{"formula": "In3AlAsSb3", "sg": "P3m1", "xc": "r2SCAN+SOC", "computed VBM–CBM gap [eV]": 0.00}